When ordered YAgTe0.5S0.5Se [Cm, monoclinic] is calculated with r²SCAN+SOC, the electron effective mass is 0.48 electron masses. We ran r2SCAN on In3Se2SF3 [R32, rhombohedral] and found that its electron effective mass is 0.18 electron masses. When Mg3Hg2SSe4 [R3m] is calculated with HSE06, the electron effective mass is 0.12 electron masses. We ran HISS on KAuO [I4/mmm, tetragonal] and found that its electron effective mass is 0.55 electron masses. We ran LDA on CaSnPbTe3 [Imm2, orthorhombic] and found that its electron effective mass is 0.14 electron masses. We ran HSE06 on MgZn2P2 [P-3m1, trigonal] and found that its electron effective mass is 0.22 electron masses. We ran mBEEF on CaMgBiI [R-3m, rhombohedral] and found that its electron effective mass is 0.37 electron masses. When SrSiN2 [I-42d, tetragonal] is calculated with r2SCAN, the electron effective mass is 1.06 electron masses.